Simulation summary

r2SCAN + T-matrix and Boltzmann transport run on 3C-SiC (F-43m), Y on Si's site, neutral, 1 unpaired electron, 1e20 defects/cm³ (remark: this method missed its lab check; leaves out scattering by the defect's spin or reorientation; may not be converged in the phonon mesh) finished: κ_lat at 300 K with the defects modeled as pure mass disorder = 240 W m⁻¹ K⁻¹, LTC at 300 K with the defect modelled solely by changes in interatomic force constants = 219 W m⁻¹ K⁻¹
HSE06 (partly with r2SCAN force constants) + T-matrix and Boltzmann transport run on ZnInGaO4 (R3m), cerium replacing indium, ordered structure, charge state +1, phonon-carrier scattering neglected, defect concentration 1×10²⁰ cm⁻³, directionally averaged (remark: the same calculation in r2SCAN missed its lab check on dopants that give free carriers; the defect's scattering is probably a little low; the real, disordered material conducts heat much less well) finished: LTC at 300 K with the defect modelled solely by changes in interatomic force constants = 23.2 W m⁻¹ K⁻¹
HSE06 (partly with r2SCAN force constants) + T-matrix and Boltzmann transport run on α-Ga2O3 (R-3c), interstitial copper atom, +1 charge state, 1 × 10²⁰ defects per cm³, excluding scattering by free carriers, isotropic average (remark: the same calculation in r2SCAN missed its lab check on dopants that give free carriers; the defect's scattering is probably a little low; rough, as an atom is too loosely held to be harmonic) finished: lattice thermal conductivity at 300 K with defect scattering from force-constant changes only (defect mass neglected) = 11.9 W m⁻¹ K⁻¹